Computed values

According to rev-vdW-DF2//r²SCAN+rVV10, the reaction HfCl4 → HfCl3* + Cl* at a full inhibitor layer of methanesulfonic acid (bound by MeSO3H → CH3SO3* + ½ H2; 6.1 per nm²), less one molecule per cell, on W (110), bare (1.48 nm² cell) (remark: not checked against measurements; the inhibitors move aside, over an unknown barrier) has a reaction energy from the separated reactants to the adsorbed products of -1.06 eV.
At the RPBE//rev-vdW-DF2 level, the CH2CHCH2* + O* → CH2CCH2* + OH* step on the (111) surface of Mo shows a ΔE‡ from the separately adsorbed reactants of 1.22 eV.
At the r²SCAN+rVV10 level, H2 adsorbed on hydroxylated monoclinic ZrO2(-111), with 4.5 bridging OH per nm², carrying the product of Mo(CO)6 → Mo(CO)5* + CO (1.33 nm² cell) shows a dipole moment change per cell upon adsorption (positive end outward = positive) of 0.02 e Å, a shift in the adsorption energy due to zero-point vibrations of 0.10 eV and an entropy of adsorption in the harmonic approximation at 250 °C and 1 bar of -98 J/(mol K).
At the r2SCAN meta-GGA level, an O atom (bonded to 3 Ga; 3.03 Å from the defect) at interstitial H (charge -1; as a hydroxyl; nearest metals Ga at 2.6 Å, Zn at 2.7 Å, Ga at 3.1 Å, Ga at 3.2 Å and Ga at 3.3 Å) in Ga-Zn-O in the amorphous phase (Ga:Zn at. ratio 5:1) (remark: not checked against measurements; a learned potential made the glass; metals trap two of the electrons, and in HSE06 such forms are almost never as stable as charge +1; includes a lasting rearrangement of the glass; without the cell's charged background, about 0.2 eV higher per unit of positive charge; with the core hole its sign may differ) shows an initial-state O 1s core-level shift (CLS) from the mean O binding energy in the defect-free film of 0.24 eV and an initial-state O 1s core-level shift (CLS) from the same atom's binding energy in the pristine structure of -0.35 eV.
According to rev-vdW-DF2, Hf5Si3 (P63/mcm) has a volume of 18.3 Å³ per atom.
According to r²SCAN-D4//ωB97X-D3(BJ), gaseous InH3(CO) (name: carbonyltrihydridoindium) (remark: not checked against measurements) has a vertical ionization energy of 9.99 eV, an ionization energy (adiabatic, cation in loosely held pieces) of 9.18 eV, an EA (adiabatic) of 0.86 eV and an anion vertical electron detachment energy (VEDE) of 1.61 eV.
According to RPBE//rev-vdW-DF2, O-precovered Ru(0001) (9.8 O per nm²) with adsorbed Ru(PF3) (1.02 nm² cell) (remark: the same calculation in rev-vdW-DF2 missed its lab check on clean surfaces; a bond is so stretched that an adsorbate may be little more than its pieces; a ligand is bound by another atom than usual) has an adsorption energy relative to that on the clean surface (positive = destabilized) of 0.89 eV.
According to rev-vdW-DF2, the reaction Ni(CH3N(CH3)CHCH(CH3)O)(dmap)* → Ni(dmap)* + CH3N(CH3)CHCH(CH3)O* on Ni/Si-terminated NiSi(111) (dmap: 1-dimethylamino-2-propoxide) (remark: the saddle has no imaginary mode on a rigid slab; the barrier may be too low, as DFT didn't follow the whole path) has a TS Ni···O distance (bond cleavage) of 2.97 Å, a net Bader charge of the adsorbate at the transition state of -2.29 e and a ZPE correction to E_a,fwd of -0.02 eV.
According to harmonic transition-state theory on optB88-vdW//rev-vdW-DF2, splitting of RhCl(CO)* into co-products RhCl* and CO* on the (211) face of rhodium (remark: the same calculation in rev-vdW-DF2 missed its lab check on barriers) has a log10 k_fwd (s⁻¹) at 200 °C of 10.7, a log10 k_fwd (s⁻¹) at 300 °C of 11.1, a log10 k_fwd (s⁻¹) at 400 °C of 11.4 and a common logarithm of the rate constant of the back reaction in s⁻¹ per site, at 300 °C and unit coverages of 9.5.
At the HSE06 on r²SCAN geometries level, an O atom (bonded to 3 In and 1 Ga; 2.92 Å from the defect) at interstitial H (charge -1; as H on metal; nearest metals In at 1.9 Å, In at 1.9 Å, Ga at 2.8 Å, Ga at 2.9 Å and In at 3.2 Å) in amorphous indium gallium zinc oxide with an atomic ratio of In:Ga:Zn = 4:2:3 (remark: such values missed their lab check; a learned potential made the glass; usually not the lowest form at this charge; the sign means little, as η is near 1) shows a ¹⁷O NMR quadrupolar coupling parameter C_Q of -1.14 MHz.
At the rev-vdW-DF2 level, Co2Zn11 (I-43m) shows a shortest cobalt-zinc distance of 2.514 Å and a closest Zn–Zn separation of 2.582 Å.
According to r2SCAN meta-GGA, a Zn atom (bonded to 4 O at 1.86 to 2.04 Å) in low-density amorphous InGaZnO4 (5.53 g/cm³) (defect-free, quenched sample 8) (remark: such values missed their lab check; a learned potential made the glass) has a ⁶⁷Zn quadrupole coupling constant (C_Q) of -27.3 MHz and an asymmetry parameter of the nuclear quadrupole interaction of 0.64.